Simulation summary

r²SCAN predicts that SrZnF4 (I41/a) (remark: without LO-TO splitting) has a highest-frequency Γ mode without LO–TO splitting of 479 cm^-1.